Calculated properties

Formula & Space group & Method & Calculated Eg [eV] \\
\hline
Ra3Cm2MoO9 & P-3m1 & HSE06 & 2.52 \\